PBEsol on r2SCAN+rVV10 geometries predicts that the Au(111)/w-Al0.67Sc0.33N(0001)/Au(111) capacitor in short circuit (8 cation planes thick, ordered alloy with zigzag chains of the rarer cation, fcc Au strained to fit the film, abrupt single-domain model) (remark: not checked against measurements; an electrode reconstructed) has an out-of-plane electric field in the film (negative if it opposes the polarization) of -3.6 MV/cm.